Simulation summary

compound; symmetry; case; theory; calculated band-gap energy [eV]; observed
Mo3Al2; P4/mbm; at 10 GPa; MS-PBEl; 0.0; -
C2Cl16Si6; P-1; at 4.5 GPa; GW (G0W0 from r²SCAN); 7.0; -
K2InBiCl6; R3; -; DFT-HSE06; 3.3; -
TiRu5Al4; P4/mmm; at 5 GPa; DFT-r2SCAN; 0.0; -
Zr3GeO8; I-42m; -; PBE0; 6.5; -
In6GaSb7; R3; -; DFT-HSE06; 0.3; -
C8H5ClN4; P-1; at 3 GPa; HISS; 3.6; -
CBrN; Pmmn; -; DD-r²SCANH; 8.7; -
Rb2SiSb2; Ibam; -; rSCAN; 0.8; -
AsCl3 (arsenic trichloride); R-3; at 8 GPa; evGW0@PBEsol; 4.5; -
Pb2MgSnS4; Pmm2; -; DFT-HSE06; 0.0; -
TaTi2Se6; C2/m; -1.2% biaxial strain in the (001) plane; rVV10; 0.0; -
Na5InF8; R-3m; started as C2/m; DFT-HSE06; 6.7; -
Li2PbGeS3Se; Cm; Cm order with 50% unlike pairs; N12-SX; 2.9; -
Sb4AlN3As2; Cm; -; DFT-HSE06; 0.0; -
Ge3Cl4Br2; P-3m1; on the lattice of Sn3Cl4Br2; HSEsol; 2.8; -
C15H10O2; P-1; at 1 GPa; GW (G0W0 from r²SCAN); 3.4; -
HfAuAg; I4mm; -; vdW-DF; 0.0; -
In4NSb3; P3m1; -; DFT-HSE06; 0.0; -
Zn2AlNS2; Cmc21; -; DFT-r2SCAN; 3.0; -
In7Pb5; Pmm2; -; HISS; 0.0; -
Ba4As2O; I4mm; -; WC; 0.5; -
SrPtF6; Fm-3m; +4.5% biaxial strain in the (001) plane; DFT-HSE06; 4.7; -
Hf2O3; C2/m; +1.5% uniaxial strain along [010]; DFT-HSE06; 0.0; -
Hf3SnS7Se; P3m1; -; r²SCAN+D3(BJ); 0.8; -
Ca2HfO4; I4/mmm; -; B3PW91; 5.4; -
hcp nickel; P63/mmc; -3% biaxial strain in the (10-10) plane; DFT-PBEsol; 0.0; unstrained Ni (phase not stated): band gap = 0 eV (a metal, no gap)
LaMoN3; Ama2; on the lattice of YMoN3; DD-r²SCANH; 2.1; -
BaSr2Ti3O9; P-3m1; -; DFT-HSE06; 3.3; -
Ag2In4BiSbSe4; C222; on the lattice of Ag2In4BiSbTe4; DFT-r2SCAN; 0.0; -
anti-CdI2-type dititanium oxide; P-3m1; +6.75% shear strain between [0001] and [1-100]; DFT-HSE06; 0.0; -
BaCu3O4; Cmmm; -2.25% uniaxial strain along [100]; PBEsol+DMFT; 0.0; -